{"compound": "gaseous CH2=C=CH2", "system": "name: allene", "method": "ωB97M-V//ωB97X-D3(BJ)", "C 2p share of the orbital emptied by vertical ionization [%]": 89, "H 1s share of the orbital emptied by vertical ionization [%]": 8, "root-mean-square radius of the orbital emptied by vertical ionization [Å]": 1.5}